Calculated properties

Task: estimate the rev-vdW-DF2 result for the surface reaction NH3(ads) + F(ads) → NH2(ads) + HF(ads) on Mo(110) bearing 10.7 preadsorbed F per nm² (lateral cell area: 1.12 nm²) (remark: this method missed its lab check on clean surfaces' barriers; the layer rearranges into a higher form than its reference, and a lower one may exist; the layer has a lower arrangement that the search missed).
Answer: activation barrier from the separately adsorbed reactants 1.13 eV

Q: What does optB88-vdW//rev-vdW-DF2 give for the reaction Ti(N(CH3)2)2(C2H5)Cl* + H* → Ti(N(CH3)2)2Cl* + C2H6* on Al-terminated Al3Ti(110) (remark: the same calculation in rev-vdW-DF2 missed its lab check)?
A: The activation barrier from the separately adsorbed reactants is 0.57 eV.

Q: What does RPBE//rev-vdW-DF2 give for the reaction Rh(acac)(cod)* + O* → Rh(cyclo[CCH2CH2CHCHCH2CH2CH])(acac)* + OH* on Rh(211) (acac: acetylacetonate, cod: 1,5-cyclooctadiene)?
A: The activation barrier from the separately adsorbed reactants is 1.25 eV.

Q: What does r²SCAN+rVV10//rev-vdW-DF2 give for the reaction Ru(dmbd)(CO)3* + O* → Ru(dmbd)(CO)2* + CO2* on Ru(0001) (dmbd: 2,3-dimethylbutadiene) (remark: the same calculation in rev-vdW-DF2 missed its lab check; a ligand is bound by another atom than usual; only an estimate, as no saddle converged)?
A: The activation barrier from the separately adsorbed reactants is 2.02 eV.

Task: estimate the optB88-vdW//rev-vdW-DF2 result for the reaction Ti(N(CH3)2)2Cl2* + SiCl3* → Ti(N(CH3)2)2Cl* + SiCl4* on Si-terminated C54-TiSi2(111) (remark: the same calculation in rev-vdW-DF2 missed its lab check; further bonds break past the saddle).
Answer: activation barrier from the separately adsorbed reactants 1.60 eV

Q: What does r²SCAN+rVV10//rev-vdW-DF2 give for Al(CH3)3F* + RuF4* → Al(CH3)2F* + Ru(CH3)F4* on RuAl(100) (Al termination) (remark: the same calculation in rev-vdW-DF2 missed its lab check; the barrier may be too low, as DFT didn't follow the whole path; only an estimate, as no saddle converged)?
A: The activation barrier from the separately adsorbed reactants is 1.15 eV.

Task: estimate the rev-vdW-DF2 result for the reaction of Al(CH3CH(CH2)CH3)2* with TaCl5* to form Al(CH3CH(CH2)CH3)2Cl* and TaCl4* on Al-terminated Al3Ta(110) (remark: this method missed its lab check; a lower minimum lies just before the saddle).
Answer: activation barrier from the separately adsorbed reactants 0.11 eV

Q: What does RPBE//rev-vdW-DF2 give for the surface reaction NH3* + F* → NH2* + HF* on the Si-terminated NbSi2(10-12) surface?
A: The activation barrier from the separately adsorbed reactants is 1.16 eV.